Simulation summary

homogeneous gas reaction in which RhH(PF3)3 oxidatively adds SiH4 to afford RhH2(SiH3)(PF3)3 / ωB97X-D3(BJ) / relative entropy ΔS of the singlet TS in step 2 of 2 at 298 K and 1 bar (separated reactants as zero) -157.3 J/(mol K) / zero-point correction to the barrier measured from the separated reactants for step 2 of 2 on the singlet pathway 7.3 kJ mol⁻¹
gas-phase reaction Ru(C2H5)Cp(CO)2 + Si(OH)(OSiH3)3 → Ru(OSi(OSiH3)3)Cp(CO)2 + C2H6, second reactant: a molecular model of a lone silanol; surface modeled: silica / ωB97X-D3(BJ) / relative entropy ΔS of the singlet TS in step 1 of 2 at 298 K and 1 bar (separated reactants as zero) -213.3 J/(mol K) / zero-point correction to the barrier measured from the separated reactants for step 1 of 2 on the singlet pathway -7.8 kJ mol⁻¹
vapor-phase ligand metathesis of Pt(CH2CHCH2)2 with Si2H6 giving PtH(CH2CHCH2) and CH2CHCH2SiH2SiH3 / ωB97X-D3(BJ) / relative entropy ΔS of the singlet TS in step 1 of 2 at 298 K and 1 bar (separated reactants as zero) -162.3 J/(mol K) / zero-point correction to the barrier measured from the separated reactants for step 1 of 2 on the singlet pathway 5.0 kJ mol⁻¹
gas-phase protolysis MoCp2Cl2 + HI → MoCpCl2I + CpH / ωB97X-D3(BJ) / relative entropy ΔS of the singlet TS in step 1 of 2 at 298 K and 1 bar (separated reactants as zero) -167.7 J/(mol K) / zero-point correction to the barrier measured from the separated reactants for step 1 of 2 on the singlet pathway 2.0 kJ mol⁻¹
gas-phase protolysis WH2Cp2 + PH3 → WH2(PH2)Cp + CpH / ωB97X-D3(BJ) / relative entropy ΔS of the singlet TS in step 1 of 2 at 298 K and 1 bar (separated reactants as zero) -145.4 J/(mol K) / zero-point correction to the barrier measured from the separated reactants for step 1 of 2 on the singlet pathway 1.9 kJ mol⁻¹
gas-phase ligand transfer Pt(CH3)2(1,5-cod) + AlI3 → Pt(CH3)(1,5-cod)I + Al(CH3)I2, cod: 1,5-cyclooctadiene / ωB97X-D3(BJ) / entropy of the singlet-path transition state relative to the isolated reactants at 298 K and 1 bar -201.1 J/(mol K) / ZPE contribution to the activation enthalpy ΔH‡ relative to separated reactants, singlet path 3.8 kJ mol⁻¹
gas-phase ligand exchange Ru(MeCp)2 + AlCl3 → Ru(MeCp)Cl + Al(MeCp)Cl2 / ωB97X-D3(BJ) / relative entropy ΔS of the singlet TS in step 1 of 2 at 298 K and 1 bar (separated reactants as zero) -174.0 J/(mol K) / zero-point correction to the barrier measured from the separated reactants for step 1 of 2 on the singlet pathway -0.3 kJ mol⁻¹
gas-phase addition of BCl3 to Ta((CH3)3CN)(N(CH3)2)3 giving Ta(BCl2NC(CH3)3)(N(CH3)2)3Cl / ωB97X-D3(BJ) / relative entropy ΔS of the singlet TS in step 2 of 2 at 298 K and 1 bar (separated reactants as zero) -212.0 J/(mol K) / zero-point correction to the barrier measured from the separated reactants for step 2 of 2 on the singlet pathway 9.7 kJ mol⁻¹
gas-phase oxidative addition Ru(Me-amd)2(CO) + HI → RuH(Me-amd)2I(CO), Me-amd: N,N'-dimethylacetamidinate / ωB97X-D3(BJ) / relative entropy ΔS of the singlet TS in step 2 of 2 at 298 K and 1 bar (separated reactants as zero) -164.8 J/(mol K) / zero-point correction to the barrier measured from the separated reactants for step 2 of 2 on the singlet pathway 9.0 kJ mol⁻¹
vapor-phase ligand metathesis of RuHF4 with BH3 giving RuH2F3 and BH2F / ωB97X-D3(BJ) (ωB97X-V for some structures) / transition-state entropy at 298 K and 1 bar (relative to the separated reactants, quartet path, step 2 of 2) -126.0 J/(mol K) / zero-point contribution to the transition-state enthalpy (relative to the separated reactants, quartet path, step 2 of 2) 4.3 kJ/mol
vapor-phase ligand metathesis of WOF4 with SiCl4 giving WOClF3 and SiCl3F / ωB97X-D3(BJ) / entropy of the singlet-path transition state relative to the isolated reactants at 298 K and 1 bar -169.5 J/(mol K) / ZPE contribution to the activation enthalpy ΔH‡ relative to separated reactants, singlet path 1.9 kJ mol⁻¹
gas-phase reaction Hf(CH3)2Cp2 + SiCl(OSiH3)3 → Hf(CH3)2CpCl + Si(OSiH3)3(cyclo[CHCHCHCHCH]), second reactant: a molecular model of a chloride; surface modeled: silica / ωB97X-D3(BJ) / relative entropy ΔS of the singlet TS in step 1 of 2 at 298 K and 1 bar (separated reactants as zero) -230.5 J/(mol K) / zero-point correction to the barrier measured from the separated reactants for step 1 of 2 on the singlet pathway 6.0 kJ mol⁻¹
gas-phase addition reaction of OsO4 with BCl3 giving OsO3(BCl2O)Cl / ωB97X-D3(BJ) / relative entropy ΔS of the singlet TS in step 1 of 2 at 298 K and 1 bar (separated reactants as zero) -147.2 J/(mol K) / zero-point correction to the barrier measured from the separated reactants for step 1 of 2 on the singlet pathway 1.0 kJ mol⁻¹